Computed values

| crystal | symmetry | case | theory | remark | result |
|---|---|---|---|---|---|
| Cd6S5Se | P3m1 | +1.6% biaxial strain in the (10-10) plane, other dimensions held | GLLB-SC | - | electron effective mass m* 0.16 m_e |
| ScAlN2 | P-6m2 | - | MACE-MPA-0 (machine-learned potential) | without LO-TO splitting | highest Γ-point phonon frequency 631 cm-1 |